Computed values

GeSiTe3 in P-31m / a search for surface states (r2SCAN+rVV10, from the crystal's gap and with no slab) (remark: with no slab calculated) / surface band gap (semilocal DFT) 0.00 eV
WMg3N4 in Pmn21 / DFT (r2SCAN) / formation enthalpy -1.1 eV atom⁻¹